Calculated properties

At the MACE-MPA-0 (machine-learned potential) level, rhombohedral MoSi4C5 (space group R3m) (biaxial ε∥ = +1%, (0001) plane) shows a ΔE vs. the undeformed cell of 2.926 meV atom⁻¹ and an avg. in-plane stress (+ = tension) of 4.244 GPa.